Computed values

ordered Cd0.5Mg0.5Se0.75Te0.25 (space group P3m1) was studied in DFT-PBEsol, where its atomic volume equals 29 Å3/atom.
Within r2SCAN+rVV10, carbon bisulfide (space group P42/mnm) (P = 0.5 GPa) is found to have an atomic volume of 25 Å3/atom.
Within DFT (r2SCAN), Pt2SeO (space group P4/mmm) is found to have an atomic volume of 15 Å3/atom.
RuCuZn2 (space group Fm-3m) was studied in PET-OMAD-S (machine-learned potential), where its atomic volume equals 13 Å3/atom.